Computed values

When the gas-phase DI channel e⁻ + ReO2F3 → 2e⁻ + ReO2F2⁺ + F is calculated with B2GP-PLYP-D3(BJ)//ωB97X-D3(BJ) (remark: not checked against measurements), the 0 K thermochemical limit for the reaction is 13.29 eV.
We ran B2GP-PLYP-D3(BJ)//ωB97X-D3(BJ) on the reaction CHCl2I(g) → CHCl2(g) + I(g) (remark: not checked against measurements) and found that its bond strength (BDE, 0 K) is 1.83 eV.
We ran RPBE//r2SCAN+rVV10 on the reaction Sc* + 3 F* + 3 Si(CH3)3(OCH3)(g) → Sc vacancy + Sc(OCH3)3(g) + 3 SiF(CH3)3(g) at a top Sc atom (originally bonded to 5 F) on ScF3(100) (5-fold-coordinated site) (cell area 1.62 nm²) (remark: r2SCAN+rVV10 missed its lab check on which materials etch; the vacancy's form may be peculiar to r2SCAN+rVV10) and found that its net reaction energy per atom removed is 4.51 eV.
When MoO2Cl2 adsorbed on a full inhibitor layer of diethyl sulfide (bound by Et2S → C2H5S* + C2H5*; 2.6 per nm²) on clean Mo(110) surface (1.54 nm² supercell, gas pressure 10 Pa) is calculated with transition-state theory on rev-vdW-DF2//r2SCAN+rVV10 (remark: not checked against measurements; the inhibitors move aside, over an unknown barrier; with estimated vibrations), the log10(equilibrium coverage) of the molecularly adsorbed species at 400 °C, as a fraction of sites and with reactions neglected is 0.0.
We ran r2SCAN ΔSCF on r2SCAN+rVV10 geometries on a surface Si atom (bonded to 3 Si, and to C of the adsorbate; 1.5 Å below the adsorbate-free surface's top heavy atom) beside reacted GaEt3 (split into C4H10FGa (with F from the slab, with no bond to the surface) and C2H5 (on Si)) on Si(100)-(2×1):F with F–Si–Si–F dimers (surface coverage 0.85 nm⁻²) (remark: its lab check passed, but had no case like this; other products may be lower) and found that its silicon 2p3/2 ionisation energy referred to the adsorbate-free surface's vacuum level after calibration against a single measured line is 105.64 eV, its Si 2p3/2 core-level shift with respect to the substrate line is 0.10 eV, its Si 2p3/2 XPS shift due to initial-state effects, measured from the substrate's own peak is -0.14 eV and its final-state (screening) contribution to the Si 2p3/2 binding energy shift from the substrate line is 0.24 eV.
We ran ωB97M-V//ωB97X-D3(BJ) on anion dissociation (MoF2Cl2⁻ → MoF2Cl + Cl⁻, gas phase) (remark: not checked against measurements) and found that its reaction energy for dissociation at 0 K is 2.37 eV.
We ran ωB97M(2)//PBE0-D3(BJ) on the gas-phase reaction Sn(hmds)2 → Sn(hmds) + hmds (hmds: bis(trimethylsilyl)amido) (remark: not checked against measurements) and found that its bond dissociation enthalpy, ΔH_298 is 334.4 kJ mol⁻¹.
When a Ga atom (bonded to 4 O at 1.80 to 1.94 Å) in amorphous InGaZnO4 quenched at 270 K/ps (non-defective cell, melt-quench realization 3) is calculated with r2SCAN with semicore states (remark: such values missed their lab check; a learned potential made the glass), the ⁷¹Ga NMR quadrupolar coupling parameter C_Q is 22.4 MHz.
When the 13 O atoms (those within 4 Å of the defect) at interstitial H (charge -1; as H on metal; nearest metals Ga at 1.6 Å, In at 2.1 Å, Ga at 2.9 Å, Ga at 3.3 Å and Ga at 3.7 Å) in a-In–Ga–Zn–O with cation ratio In:Ga:Zn = 2:1:1 is calculated with DFT-r2SCAN (remark: not checked against measurements; a learned potential made the glass; usually not the lowest form at this charge; includes a lasting rearrangement of the glass; without the cell's charged background, about 0.2 eV higher per unit of positive charge), the mean initial-state chemical shift in O 1s binding energy with respect to the same sites in the defect-free host is -0.10 eV.
We ran r2SCAN on r2SCAN+rVV10 geometries on a surface Ti atom (bonded to 6 O; 1.1 Å below the surface's top heavy atom; one of 6 alike) of TiO2(110) (rutile, clean surface) and found that its ground-state Bader charge of Ti is 2.29 e and its Bader charge of Ti with the core hole (hole charge included) is 2.10 e.
We ran DFT-HSE06 on the point defect Si_O in B-O5Ta2 [No. 15] (4e Wyckoff site, 2 Ta neighbours, mean distance 1.91 Å) (remark: a lower state may be missing; a further charge may be stable) and found that its highest stable charge q is 6 e.
We ran ωB97M(2) with measured sublimation enthalpies on the reaction Rh(C2H4)2(acac)(g) + 3 Zn(C2H5)2(g) → Rh(s) + 3 Zn(g) + 19/2 C2H4(g) + 2 CO(g) + 7/2 H2(g) (acac: acetylacetonate) (remark: the same calculation in ωB97M-V missed its lab check) and found that its ΔH_298K for the reaction is 8.87 eV.
We ran rev-vdW-DF2//r2SCAN+rVV10 on the etch reaction ZrF4(s) + CH3OH(g) → ZrF3(OCH3)(g) + HF(g) of bulk solid phase of ZrF4 [C2/c] (remark: only r2SCAN+rVV10 has a lab check's verdict) and found that its net reaction energy per atom removed is 2.23 eV.
When acetic acid-induced Ta–O scission in TaO(OH)2-OTaO(OH)2 (a cluster mimicking Ta2O5) in aqueous medium (3 extra explicit H2O, [etchant] = 1 M, incoming ligand coordinates to the metal first) is calculated with ωB97M-V/SMD//B3LYP-D4 (remark: this method missed its lab check; the change with temperature is unreliable; the metal has fewer neighbors than in many solids, so may react far more easily than its film; the metal may hold too few waters; ωB97M-V's barriers on metals are below measured ones; forms with a further bridge, which can be much lower, were left out), the Gibbs free energy of activation ΔG‡ at 80 °C for the greatest climb from the reactants or any previously reached minimum is 78.0 kJ mol⁻¹ and the log10(k_Eyring/s⁻¹) per bond at 80 °C with 1 mol/L etchant is 1.3.
When inward sulfur diffusion at RuAl(100) (Al-terminated) (1.4 × 10¹⁴ S atoms/cm², migration from the most favorable site no deeper than 2.15 Å to the most favorable one 2.15–4.3 Å deep) is calculated with BEEF-vdW + harmonic transition-state theory on rescaled rev-vdW-DF2 geometries and vibrations (remark: not checked against measurements; a host atom moved far off its site; metastable, as a structure with a displaced host atom lies over 1 eV lower; the saddle leads to a state with a displaced host atom), the rate constant at 200 °C expressed as log₁₀(k/s⁻¹) is 1.2, the rate constant at 300 °C expressed as log₁₀(k/s⁻¹) is 3.2 and the rate constant at 400 °C expressed as log₁₀(k/s⁻¹) is 4.6.
We ran ωB97X-D3(BJ) on gaseous GeCl3(OSiMe3)⁺ (doublet, cation of: trichloro(trimethylsiloxy)germane) and found that its shortest Ge–Cl bond length (central atom to ligand) is 2.079 Å, its longest Ge–Cl distance from the central atom to a ligand is 2.109 Å, its interatomic distance d(Ge-O) is 1.783 Å, its Cl-Ge-Cl bond angle (min.) is 111 degrees, its largest angle subtended at Ge by two Cl atoms is 114 degrees and its θ_min(Cl–Ge–O) is 105 degrees.
We ran scalar-relativistic r2SCAN on a single gas-phase pair of neutral In and Lu atoms (lowest electronic state found, head-on collision, vs. center-of-mass energy) (remark: not checked against measurements) and found that its minimum interatomic separation R_min in a collision at 1000 eV is 0.727 Å and its minimum interatomic separation R_min in a collision at 3000 eV is 0.536 Å.
We ran ωB97X-D3(BJ) on gaseous RuO2(OH)2⁻ (doublet, anion of: dihydroxodioxoruthenium) and found that its shortest Ru–O bond length (central atom to ligand) is 1.704 Å, its longest Ru–O distance from the central atom to a ligand is 1.945 Å, its O-Ru-O bond angle (min.) is 82 degrees and its largest angle subtended at Ru by two O atoms is 118 degrees.
When the reaction [C2H3O2]* + Hf(NEtMe)4 → NEtMe* + [C2H3O2]Hf(NEtMe)3* (Hf(NEtMe)4 = tetrakis(ethylmethylamido)hafnium) at a full inhibitor layer of acetic acid (bound by AcOH → C2H3O2* + ½ H2; 6.7 per nm²), less one molecule per cell, on clean Cu(111) surface (supercell area of 1.48 nm²) is calculated with r2SCAN+rVV10 (remark: not checked against measurements; a product has no bond to the surface, and might desorb), the energy change of reaction from isolated reactants to adsorbed products is -1.18 eV.
We ran DFT-r2SCAN on the point defect Na_Ta in ferroelectric LiO3Ta (remark: this charge state isn't settled) and found that its nearest-neighbour Na–O distance, charge state -2 is 2.16 Å, its distance of the Na atom from the lattice site, charge -2 is 0.13 Å, its nearest-neighbour Na–O distance, charge state -4 is 2.17 Å and its distance of the Na atom from the lattice site, charge -4 is 0.13 Å.
We ran ωB97M-V//ωB97X-D3(BJ) on the gas-phase dissociation NiCp(allyl)⁺ (rearranged) → Ni(allyl)⁺ + Cp (remark: not checked against measurements) and found that its reaction energy for dissociation at 0 K is 3.72 eV.
When wurtzite AlN with Ca on 8.33% of the cation sites and Si on 8.33% of the cation sites ((0001) film at -2% biaxial strain, one quasi-random Al40Ca4Si4N48 cell) is calculated with DFT-PBEsol (remark: the same calculation in r2SCAN+rVV10 missed its lab check), the thickness-extensional coupling factor squared, k_t² is 4.2 %.
When W on Ru's site at the coherent twin boundary on (10-11) in Ru [P63/mmc] is calculated with DFT-r2SCAN (remark: not checked against measurements), the E_seg at the tighter in-plane site of the fault, negative for binding is 0.114 eV and the minimum segregation energy among sites near the fault, negative if attractive is -0.189 eV.
When the reaction RuCp2 → C10H9Ru* + H* (by C-H scission, and then H2O leaves to the gas, taking the surface's OH with it; RuCp2 = bis(cyclopentadienyl)ruthenium) on OH-terminated wz-CoO(0001), 5.7 bridge-bonded OH per nm², a model for cobalt's native oxide (supercell area of 1.40 nm²) is calculated with HSE06-D3(BJ)//r2SCAN+rVV10 (remark: not checked against measurements), the energy change of reaction from isolated reactants to adsorbed products is -0.54 eV, the overall reaction energy, separated reactants to separated products is 0.58 eV and the gaseous product desorption energy is 1.12 eV.
We ran r2SCAN-D4//ωB97X-D3(BJ) on the gas-phase ligand exchange NbBr5 + Al(C2H5)3 → Nb(C2H5)Br4 + Al(C2H5)2Br (remark: not checked against measurements) and found that its ΔHTS (298 K, singlet, step 2 of 2, vs. separated reactants) is -51.4 kJ mol⁻¹.
When the reaction Si2H6* + F* → SiH3SiH2* + HF* on Si-terminated C54-TiSi2(111) is calculated with harmonic transition-state theory on rev-vdW-DF2 (remark: this method missed its lab check on barriers), the 200 °C forward rate constant per site at unit coverages, log10(k/s⁻¹) is -4.4, the 300 °C forward rate constant per site at unit coverages, log10(k/s⁻¹) is -1.4, the 400 °C forward rate constant per site at unit coverages, log10(k/s⁻¹) is 0.7 and the log10 of the reverse rate coefficient in s⁻¹ per surface site at 300 °C, for unit coverages of the reacting species is 5.4.
When Co on Au's site next to a vacancy of Au in Au [Fm-3m] (in the lowest form on its migration path) is calculated with RPBE (remark: a rival form or path lies close; the same calculation in PBEsol missed its lab check), the lowest eigenvalue of the elastic dipole tensor (positive for lattice expansion) is -9.7 eV, the P2, elastic dipole tensor eigenvalue with P1 ≤ P2 ≤ P3 (positive for expansion) is -9.5 eV and the largest eigenvalue of the defect force-dipole tensor (positive when the defect expands the lattice) is -9.5 eV.
We ran ωB97M-V//ωB97X-D3(BJ) on the gas-phase dissociation GeMe3(SiCl3)⁺ → GeMe3⁺ + SiCl3 (remark: not checked against measurements) and found that its reaction energy for dissociation at 0 K is 0.81 eV.
We ran DFT-r2SCAN on a H_i-H_i pair in zincblende Si0.5Ge0.5 (ordered alloy, q = 0) (remark: such values missed their lab check; one k-point can split like atoms by about 0.3 eV; the frozen core may make Si's shifts 10 to 20% too large) and found that its average change in silicon 2p binding energy from its perfect-crystal value for 2 atoms 2.4 Å from the defect center (initial-state approximation) is 0.03 eV, its average change in silicon 2p binding energy from its perfect-crystal value for 2 atoms 2.5 Å from the defect center (initial-state approximation) is 0.04 eV and its average change in silicon 2p binding energy from its perfect-crystal value for 4 atoms 4.6 Å from the defect center (initial-state approximation) is 0.00 eV.
We ran r2SCAN+rVV10 + spin-orbit coupling on Ge on Sn's site beside a vacancy of S in free-standing monolayer 1T-SnS2 (remark: such values missed their lab check) and found that its (-1/0) thermodynamic transition level above the valence band edge is 2.19 eV, its (-1/0) thermodynamic transition level below the conduction band edge is -0.23 eV, its vacuum-aligned ε(0/-1) is -4.92 eV, its (-2/-1) thermodynamic transition level above the valence band edge is 2.60 eV, its (-2/-1) thermodynamic transition level below the conduction band edge is -0.65 eV and its vacuum-aligned ε(-1/-2) is -4.51 eV.
We ran CCSD(T)//ωB97X-D3(BJ) on the gas-phase ion-pair formation e⁻ + Si(O)Me2 → SiMe2⁺ + O⁻ + e⁻ (remark: not checked against measurements) and found that its 0 K thermochemical limit for the reaction is 12.99 eV.
When an O atom (in CO; bonded to C) of reacted Mo(CO)6 (split into C5MoO5 (on Co and Si) and CO (on Co)) on CoSi2(111) (bare, Si-Co-Si termination) (surface coverage 0.91 nm⁻²) is calculated with PBEsol ΔSCF on r2SCAN+rVV10 geometries (remark: not checked against measurements; other products may be lower), the O 1s binding energy plus the adsorbate-free surface's work function, minus the 1s binding energy of O bonded to C in gaseous hexacarbonylmolybdenum is -2.58 eV.